Calculated properties

The reaction Si-H* + MoO2Cl2 → Si-Cl* + MoHO2Cl (ligand's swap with surface hydrogen) on Si(100)-(2×1):H, one H per surface dimer atom (1.18 nm² cell) was studied in r²SCAN+rVV10, where its Si-Cl bond length of the newly formed bond in the product equals 2.08 angstrom.

The etch step (*Ge)(*GeH)(*Si)Si(OH) + HCl(g) → (*Ge)(*GeH)(*Si)SiCl + H2O(g) (HCl replacing OH) on Si<sub>0.5</sub>Ge<sub>0.5</sub>(100) with coadsorbed OH (on every dimer Si) and H (on every dimer Ge) in an alternating-side pattern along the row (at the Si that starts bonded to O at 1.66, Si at 2.36, Ge at 2.40 and Ge at 2.47 Å, whose 1.66 Å bond breaks, 1.22 nm² cell) was studied in r²SCAN+rVV10 (remark: one random arrangement of the alloy), where its length of the newly formed Si–Cl bond in the product equals 2.08 angstrom.

Within r²SCAN+rVV10, the etch step (*N)2SiF2 + HCl(g) → (*N)SiClF2 + *NH (HCl breaking the Si-N back bond; once the site has reacted with 1 HF) on amorphous Si3N4 with 4.3 NH2 and 4.3 NH per nm² (at the Si that starts bonded to F at 1.59, F at 1.61, N at 1.73 and N at 1.75 Å, whose 1.73 Å bond breaks, 1.16 nm² cell) (remark: its edge-sharing tetrahedra may be unusually reactive; one patch of a glass that a learned potential made; one site of one small amorphous model; the surface is metastable, as it has a lower form) is found to have a length of the newly formed Si–Cl bond in the product of 2.08 angstrom and a length of the newly formed N–H bond in the product of 1.02 angstrom.

The etch step (*C)3SiH + HCl(g) → (*C)3SiCl + H2(g) (HCl replacing H) on SiC (4H polytype, (0001) surface, each top Si singly H-terminated) (0.98 nm² cell) was studied in r²SCAN+rVV10 (remark: on the hexagonally stacked one of this polytype's two terraces), where its length of the newly formed Si–Cl bond in the product equals 2.07 angstrom.

The etch step (*O)2SiCl2 + HCl(g) → (*O)SiCl3 + *OH (HCl breaking the Si-O back bond; once the site has reacted with 1 HCl) on amorphous SiO2 with 4.1 OH per nm² (at the Si that starts bonded to O at 1.60, O at 1.61, Cl at 2.03 and Cl at 2.04 Å, whose 1.61 Å bond breaks, 1.45 nm² cell) was studied in r²SCAN+rVV10 (remark: one patch of a glass that a learned potential made; one site of one small amorphous model; the surface is metastable, as it has a lower form), where its length of the newly formed Si–Cl bond in the product equals 2.03 angstrom and its length of the newly formed O–H bond in the product equals 0.97 angstrom.